Within r2SCAN+rVV10, monoclinic (P21/c) HfO2 with Lu on 6.25% of the cation sites and Ta on 6.25% of the cation sites (stress-free, one quasi-random Hf28Lu2Ta2O64 cell) is found to have an effective coordination number of O of 3.4 and a mean bond length of O of 2.124 Å.
In-Ta co-doped m-ZrO₂ (P21/c), 6.25 cat% In and 6.25 cat% Ta (0 GPa, Zr₂₈In₂Ta₂O₆₄ quasirandom supercell, single configuration) was studied in r2SCAN+rVV10, where its effective coordination number of O equals 3.4 and its mean bond length of O equals 2.136 Å.
Dy-doped m-Hf₀.₅Zr₀.₅O₂ (P21/c), 6.25 cat% Dy, with 1.56% compensating O vacancies (0 GPa, Hf₁₅Zr₁₅Dy₂O₆₃ quasirandom supercell, single configuration) was studied in r2SCAN+rVV10, where its effective coordination number of O equals 3.4 and its mean bond length of O equals 2.137 Å.
Within r2SCAN+rVV10, Y-Ta co-doped m-ZrO₂ (P21/c), 6.25 cat% Y and 6.25 cat% Ta (0 GPa, Zr₂₈Y₂Ta₂O₆₄ quasirandom supercell, single configuration) is found to have an effective coordination number of O of 3.4 and a mean bond length of O of 2.140 Å.